Computed values

| compound | symmetry | system | theory | length of the defect's shortest N-N bond [Å] |
|---|---|---|---|---|
| h-BN | P63/mmc | Mg on B's site next to N on B's site, at the measured lattice, charge +1, C1 symmetry | RPBE | 1.282 |